(0 1 0)-oriented CsNa2H2F surface (Immm, No. 71), 11.5-Å-thick slab
functional: HISS+SOC
remark: doubtful: it includes the strain energy of another functional's geometry
surface energy: 0.2 J/m^2

(1 0 0)-oriented CaCu2As2 surface (P4/nmm, No. 129), 6.2-Å-thick slab
functional: WC
remark: doubtful: it includes the strain energy of another functional's geometry
surface energy: 1.0 J/m^2

(1 1 0)-oriented Mg3Sc4Ru surface (P4/mmm, No. 123), 9.1-Å-thick slab
functional: r²SCAN
surface energy: 1.3 J/m^2

Ca4MgTe5 (R-3m), (11-20) surface, 4.4 Å film
functional: r²SCAN
surface energy: 0.5 J/m^2

(11-20)-oriented K4CdBi2 surface (R-3m, No. 166), 15.2-Å-thick slab
functional: r2SCAN+SOC
remark: doubtful: it includes the strain energy of another functional's geometry
surface energy: 0.3 J/m^2

(11-20)-oriented BaPdZnAl surface (R3m, No. 160), 4.4-Å-thick slab
functional: r2SCAN+SOC
surface energy: 0.9 J/m^2

(1 0 0)-oriented SrSbO2Cl surface (Cmcm, No. 63), 8.5-Å-thick slab
functional: vdW-DF2
remark: doubtful: it includes the strain energy of another functional's geometry
surface energy: 0.9 J/m^2

(11-20)-oriented BaPd2Au surface (R-3m, No. 166), 9.2-Å-thick slab
functional: HSE
remark: doubtful: it includes the strain energy of another functional's geometry
surface energy: 0.8 J/m^2

Y4Ag2ZnAl (R-3m), (10-10) surface, 4.4 Å film
functional: PET-OMat-S (machine-learned potential)
surface energy: 1.0 J/m^2

(1 0 1)-oriented YAu4Sn surface (P4/mmm, No. 123), 13.5-Å-thick slab
functional: r2SCAN+SOC
remark: doubtful: it includes the strain energy of another functional's geometry
surface energy: 1.1 J/m^2

(0 1 0)-oriented BaSn2Te3 surface (P-1, No. 2), 14.0-Å-thick slab
functional: HSE
remark: doubtful: it includes the strain energy of another functional's geometry
surface energy: 0.2 J/m^2

(1 0 0)-oriented Ta3Mo surface (P4/nmm, No. 129), 9.7-Å-thick slab
functional: EAM (force field)
surface energy: 2.4 J/m^2

(1 1 0)-oriented Ti2RuAu surface (P4/mmm, No. 123), 10.7-Å-thick slab
functional: r²SCAN
surface energy: 1.8 J/m^2

(1 1 0)-oriented Rb3TaSe2Po2 surface (Fmm2, No. 42), 21.2-Å-thick slab
functional: SCAN+rVV10
remark: doubtful: it includes the strain energy of another functional's geometry
surface energy: 0.2 J/m^2

(0 1 0)-oriented Rb2TlBr3 surface (Immm, No. 71), 10.1-Å-thick slab
functional: HSE12
remark: doubtful: it includes the strain energy of another functional's geometry
surface energy: 0.1 J/m^2

L10 CoNi (P4/mmm), (110) surface, 10.3 Å film
functional: TM
remark: doubtful: it includes the strain energy of another functional's geometry
surface energy: 3.0 J/m^2

(10-11)-oriented Fr2BiF6 surface (P-3m1, No. 164), 7.6-Å-thick slab
functional: GGA-PBEsol
surface energy: 0.1 J/m^2

In4P2AsSb (P3m1), (11-20) surface, 10.7 Å film
functional: r²SCAN
surface energy: 0.5 J/m^2

(1 0 0)-oriented Au6Cu3Ga2 surface (P-1, No. 2), 13.7-Å-thick slab
functional: DFT-LDA
remark: doubtful: it includes the strain energy of another functional's geometry
surface energy: 1.5 J/m^2

(0 1 0)-oriented α-OsP4 surface, 9.3-Å-thick slab
functional: GGA-PBEsol
surface energy: 1.7 J/m^2

Sc3Rh4Cu (R-3m), (10-10) surface, 5.1 Å film
functional: rev-vdW-DF2
remark: doubtful: it includes the strain energy of another functional's geometry
surface energy: 2.1 J/m^2

(0 1 0)-oriented BaMgAl2Si surface (Imm2, No. 44), 9.2-Å-thick slab
functional: r2SCAN+D3(BJ)
remark: doubtful: it includes the strain energy of another functional's geometry
surface energy: 1.1 J/m^2

(1 0 0)-oriented Na2UO4 surface (Pbam, No. 55), 11.4-Å-thick slab
functional: GGA-PBEsol
surface energy: 0.5 J/m^2

(1 1 0)-oriented NiAu4 surface (I4/m, No. 87), 4.5-Å-thick slab
functional: AM05
surface energy: 1.6 J/m^2

(1 1 0)-oriented Zr4CN3 surface (P4/mmm, No. 123), 4.6-Å-thick slab
functional: HSE
remark: doubtful: it includes the strain energy of another functional's geometry
surface energy: 1.7 J/m^2

(0 1 0)-oriented Sr2CaAu surface (Pnma, No. 62), 10.3-Å-thick slab
functional: SevenNet-0 (machine-learned potential)
surface energy: 0.2 J/m^2

MgCdHgTe3 (Cm), (010) surface, 6.9 Å film
functional: MACE-MPA-0 (machine-learned potential)
surface energy: 0.2 J/m^2

InGaSb2 (Pmn21), (110) surface, 8.7 Å film
functional: GGA-PBEsol
surface energy: 0.6 J/m^2

(0 0 1)-oriented Cu2InSn surface (Pmmn, No. 59), 7.1-Å-thick slab
functional: r²SCAN
surface energy: 0.9 J/m^2

(0 0 1)-oriented TiW2 surface (I4/mmm, No. 139), 4.7-Å-thick slab
functional: GGA-PBEsol
surface energy: 4.2 J/m^2

(1 0 1)-oriented Co2Al3 surface (I4/mmm, No. 139), 8.6-Å-thick slab
functional: PET-OMat-S (machine-learned potential)
surface energy: 2.3 J/m^2

CaLa2Ni4Ga2 (C2/m), (010) surface, 4.1 Å film
functional: r²SCAN
surface energy: 1.1 J/m^2